ZnInGaO<sub>4</sub> in R3m, iron substitutional on zinc (Fe<sub>Zn</sub>), ordered cell, 1 × 10²⁰ defects per cm³, each with charge +2 and 4 unpaired electrons, no phonon scattering by free carriers | r²SCAN + T-matrix and Boltzmann transport (remark: this method missed its lab check on dopants that give free carriers; the defect's scattering is probably a little low; leaves out scattering by the defect's spin or reorientation; the real, disordered material conducts heat much less well) | mean defect scattering rate of 0.5 THz phonons 0.029 ns⁻¹ | mean defect scattering rate of 1 THz phonons 0.39 ns⁻¹ | mean defect scattering rate of 1.5 THz phonons 2.4 ns⁻¹ | mean defect scattering rate of 2 THz phonons 33 ns⁻¹ | mean defect scattering rate of 3 THz phonons 50 ns⁻¹ | mean defect scattering rate of 4 THz phonons 48 ns⁻¹
amorphous SiO<sub>2</sub> surface bearing 4.1 OH per square nanometre, etch step (*O)SiF3 + HF(g) + HF(g) → *OH + HF(g) + SiF4(g) (HF breaking the last Si-O back bond, with a second HF as the proton's relay; once the site has reacted with 2 HF), 1.45 nm² cell, Si site starting with 1.56, 1.57 and 1.57 Å bonds to F and one 1.60 Å bond to O | r²SCAN+rVV10 (remark: not checked against measurements; a better way to the gas may need less; one patch of a glass that a learned potential made; one site of one small amorphous model; the surface is metastable, as it has a lower form) | energy required to desorb both product molecules into the gas phase 0.88 eV